With rev-vdW-DF2//r2SCAN+rVV10, we obtain for the reaction O-H* + SiMe3(NC4H8) → O-SiMe2(NC4H8)* + CH4 (first ligand exchange) on α-cristobalite SiO₂(101) with single silanols (one OH per surface Si) at 4.9 per nm² (surface cell area 1.63 nm²) (remark: r2SCAN+rVV10 missed its lab check on barriers) an Ea from the adsorbed state of 1.81 eV, an ETS − E(separated reactants) of 0.82 eV and a reverse reaction barrier relative to the adsorbed product state of 2.69 eV. Calculations on the reaction Si-H* + AlMe2(OiPr) → Si-AlMe(OiPr)* + CH4 (ligand exchange on a hydrogen-ended surface) on H-terminated Si(100)-(2×1) with one H per dimer atom (surface cell area 1.18 nm²) with rev-vdW-DF2//r2SCAN+rVV10 (remark: not checked against measurements) yield an Ea from the adsorbed state of 1.07 eV, an ETS − E(separated reactants) of 0.57 eV, a reverse reaction barrier relative to the adsorbed product state of 1.55 eV and an overall activation energy, largest rise from any state to a later one, with desorption included of 1.07 eV. Calculations on the etch step *ZrBr + HBr(g) → *ZrBr-Br + H (on 1 O) (HBr splitting its H-Br bond; once the site has reacted with 1 HBr) on bare monoclinic ZrO2(-111) (1.33 nm² cell) with rev-vdW-DF2//r2SCAN+rVV10 (remark: not checked against measurements; a barrierless path may exist; a higher saddle may lie on the way; the saddle covers only a later part of the step) yield an energy barrier referenced to an intermediate of 0.34 eV and an ETS − E_separated reactants of -0.37 eV. With HSE06-D3(BJ)//r2SCAN+rVV10, we obtain for the reaction C3H8Cl2NSi* + H* → C3H9Cl2NSi at a full inhibitor layer of trichloro(propyl)silane (bound by Si(nPr)Cl3 + H* → SiC3H7Cl2* + HCl; 2.6 per nm²) on amorphous Si3N4 with 4.3 NH2 and 4.3 NH per nm² (1.16 nm² cell) (remark: r2SCAN+rVV10 missed its lab check on layers' densities and losses; its edge-sharing tetrahedra may be unusually reactive; one patch of a glass that a learned potential made; the slab has a lower form) an Ea of 2.74 eV. Calculations on the reaction Al-O + H2O → Al-OH + H-O of one molecule with one Al-O bond in vitreous Al₂O₃ (a single typical 1.79 Å bond between the attacked Al (bound to 4 O) and the leaving O (bound to 3 Al, angles to the bond 125° and 134°)) with r2SCAN on r2SCAN+rVV10 geometries (remark: barely checked against measurements; a learned potential made the glass; other bonds change too; probably about 0.2 eV too low, to judge by coupled cluster on molecules; the search is unsure in glasses with a metal; includes the molecule's move from another atom, where it may react more easily; the attacked bond doesn't fully break) yield an activation energy relative to the molecule's lowest-energy state next to the bond of 2.04 eV. Calculations on the etch step (*Ge)(*GeH)(*Si)Si(OH) + HBr(g) → (*Ge)(*GeH)SiBr(OH) + *SiH (HBr breaking the Si-Si back bond) on Si0.5Ge0.5(100), with OH on each dimer's Si and H on its Ge, on alternate sides of the row (at the Si that starts bonded to O at 1.66, Si at 2.36, Ge at 2.40 and Ge at 2.47 Å, whose 2.36 Å bond breaks, 1.22 nm² cell) with RPBE//r2SCAN+rVV10 (remark: r2SCAN+rVV10 missed its lab check on barriers; a lower path may exist; one random arrangement of the alloy; other bonds change too) yield an Ea (from the adsorbed state) of 1.30 eV, an energy of the transition state with respect to the infinitely separated reactants of 1.21 eV and a reverse barrier height of 1.32 eV. With rev-vdW-DF2//r2SCAN+rVV10, we obtain for the reaction Ru(PhEt)(Et-chd) → Ru(PhEt)* + Et-chd (Ru(PhEt)(Et-chd) = (1-ethyl-1,4-cyclohexadiene)(ethylbenzene)ruthenium) on W native oxide, modeled as a-WO₃ with 4.1 OH/nm² (1.46 nm² surface unit cell) (remark: r2SCAN+rVV10 missed its lab check on barriers; a lower path may exist; an electron probably moves on adsorption; crowded by its periodic images; from a constrained structure, not a true saddle; may be too low, as electrons probably enter the slab's coarsely sampled conduction band; one patch of a glass that a learned potential made; the adsorbed molecule is an ion) an activation barrier relative to the adsorbed state of 1.09 eV. Calculations on the ligand transfer F* + AlCl(CH3)2 → CH3* + AlFCl(CH3), which hands CH3 to a top In atom (originally bonded to 6 F) on InF3(01-12) (1.17 nm² cell) with r2SCAN+rVV10 (remark: this method missed its lab check on barriers) yield an Ea from the adsorbed state of 0.28 eV, an ETS − E_separated reactants of -1.90 eV, an activation energy of the reverse reaction, measured from the adsorbed products of 0.26 eV and an overall energy barrier, desorption included (largest energy rise from any state to any later state) of 1.86 eV. With r2SCAN+rVV10, we obtain for the reaction Ge2H6(g) → GeH3* + GeH3* (dissociative adsorption; the two halves go to the two atoms of one dimer) at whichever two nearby dimer atoms give the lowest path (bare Ge and bare Ge) on clean Ge(001)-2×1, strained by +1.5% in its plane (2.64 nm² cell) (remark: this method missed its lab check on barriers; a lower path may exist) an Ea from the adsorbed state of 0.68 eV, an ETS − E(separated reactants) of 0.07 eV, an activation energy of the reverse reaction of 2.05 eV and an energetic span δE, max(Ej − Ei) with state j after state i of 0.68 eV. With r2SCAN+rVV10, we obtain for the reaction SiMe3(NMe2) → C5H14NSi* + H* (by C-H scission; SiMe3(NMe2) = (dimethylamino)trimethylsilane) on clean (001) surface of C54-type TiSi₂ (1.57 nm² surface unit cell) (remark: this method missed its lab check on barriers; includes a rearrangement of the surface; the slab has a lower form) an activation barrier relative to the adsorbed state of 0.96 eV. With r2SCAN+rVV10, we obtain for the reaction Mo(PhEt)2 → Mo(PhEt)* + PhEt* (Mo(PhEt)2 = bis(ethylbenzene)molybdenum) at a full inhibitor layer of ethanol (bound by EtOH → C2H5O* + ½ H2; 6.7 per nm²) on bare TiN(100) (1.78 nm² cell) (remark: not checked against measurements; a structure isn't fully relaxed; a surface atom is drawn up, over an unknown barrier; from a constrained structure, not a true saddle; its electronic state is in doubt) an activation barrier relative to the adsorbed state of 8.23 eV. With RPBE//r2SCAN+rVV10, we obtain for the reaction O-H* + AlMe3 → O-AlMe2* + CH4 (first ligand exchange) on hydroxylated TiO₂ (anatase) (001), 4.7 terminal OH/nm^2 (surface cell area 1.28 nm²) (remark: r2SCAN+rVV10 missed its lab check on barriers) an Ea from the adsorbed state of 0.36 eV and an ETS − E(separated reactants) of -0.05 eV.